formula & symmetry & method & shear modulus μ [GPa] & Young's modulus of elasticity [GPa] \\
\hline
TaNb2C3 & I4/mmm & r2SCAN meta-GGA & 223 & 543 \\